DFT results

| Formula | System | Functional | Remark | Initial-state O 1s binding energy relative to the average for oxygen in the defect-free film [eV] | Defect-induced initial-state shift in the O 1s binding energy of the same atom [eV] |
|---|---|---|---|---|---|
| In-Ga-Zn oxide (amorphous, 1:4:1 metal atomic ratio) | O atom (bonded to 2 In and 1 Ga; 2.92 Å from the defect) at an O vacancy holding one H (charge -1; as H on metal; the missing O was bonded to 3 Ga; nearest metals Ga at 1.5 Å, Ga at 2.1 Å, Ga at 2.4 Å, Ga at 3.7 Å and Ga at 3.8 Å) | r2SCAN | not checked against measurements; a learned potential made the glass; metals trap two of the electrons, and in HSE06 such forms are almost never as stable as charge +1; without the cell's charged background, about 0.2 eV higher per unit of positive charge; with the core hole its sign may differ | -0.35 | -0.18 |